Calculated properties

compound; system; functional; remark; stable charge across the gap of amorphous InGaZnO4 [e]
Si_Ga with added H near the a-Al2O3/a-InGaZnO4 interface; 2.1 Å into the a-InGaZnO4 from interface 1; r2SCAN meta-GGA; "one site in one model; shallow levels aren't counted"; 2
H interstitial at the a-SiO2/a-InGaZnO4 interface, structural model 2; 2.0 Å inside a-SiO2 from interface 2, coordinated by 1 O (q = +1) or by 1 Ga and 1 In (q = -1); HSE06 hybrid DFT; "one site in one model; shallow levels aren't counted"; 1
hydrogen interstitial close to the amorphous HfO2/amorphous InGaZnO4 interface; 3.3 Å inside a-HfO2 from interface 2, coordinated by 1 O (q = +1) or by 1 Hf and 1 In (q = -1); HISS; "one site in one model; shallow levels aren't counted"; 1